First-principles data

Task: estimate the r2SCAN result for SrGa2Ge2O8 [P21/c].
Answer: depth of the self-trapped hole's level 2.20 eV and hole self-trapping energy 0.896 eV

Task: estimate the r2SCAN result for SmHfF₇ [P2₁/c].
Answer: depth of the self-trapped hole's level 4.60 eV, hole self-trapping energy 2.09 eV and hole hopping barrier 0.178 eV

Task: estimate the r2SCAN result for CaAl₂O₄ [P2₁/c].
Answer: depth of the self-trapped hole's level 3.14 eV and hole self-trapping energy 1.37 eV

Task: estimate the r2SCAN result for Ba2WO5 [P1].
Answer: depth of the self-trapped hole's level 1.69 eV, hole self-trapping energy 0.74 eV and depth of the level of a hole self-trapped on O 1.69 eV

Task: estimate the r2SCAN result for Bi₂₄V₂O₄₁ [P222].
Answer: depth of the self-trapped hole's level 1.31 eV and hole self-trapping energy 0.451 eV

Task: estimate the r2SCAN result for Zn3Mo2O9 [P21/m].
Answer: depth of the self-trapped hole's level 0.92 eV, hole self-trapping energy 0.36 eV and depth of the level of a hole self-trapped on O 0.00 eV

Q: What does r2SCAN give for BaGeTeO₆ [P6̄c2]?
A: The depth of the self-trapped hole's level is 2.52 eV and the hole self-trapping energy is 0.852 eV.

Task: estimate the r2SCAN+rVV10 result for Au(SO2)(AsF6) [P21/c].
Answer: depth of the self-trapped hole's level 1.18 eV and hole self-trapping energy 0.55 eV